Calculated properties

At the revTPSS level, BiCd2SbO6 (R3) (remark: doubtful: it includes the strain energy of another functional's geometry) shows a ΔE_mix vs. R3 CdBiO3 and R3 CdSbO3 of -133.4 meV per atom.